Computed values

layer of SiO₂ on top of Si₃N₄, added Br atom (bonded to 1 Si at 2.19 Å; 1.0 Å into the amorphous SiO2 from the interface) at a Si dangling bond (backed by two N and one O) with added Br (charge 0; 0.2 Å into the amorphous SiO2 from the interface) in a stack | HSE06 ΔSCF (remark: atoms' shifts narrowly missed their lab check; one small model of the interface) | Br 3d5/2 core-electron binding energy (CEBE) relative to Ev of amorphous Si₃N₄, after one-point calibration to experiment 67.83 eV